Within r²SCAN+U, Ba₃NiGe₂O₈ (P-3m1, trigonal) is found to have a mean combined spin moment of each Ni atom and the polarization it induces of 2 μ_B.